## V_O near the a-Al2O3/1L-MoS2 interface, 3.7 Å deep in the a-Al2O3 layer measured from interface 1, bonded to 3 Al
TASK results
remark: one site in one model; shallow levels aren't counted; includes a wider rearrangement of the stack; the defect moves or rebonds away from this site; a lower structure may be missing
stable charge across the gap of monolayer MoS2: 2 e